[r²SCAN] delafossite CuInO2 in R-3m, Rh substituting for In, 1 in 7: ΔE_sub = 2.1 eV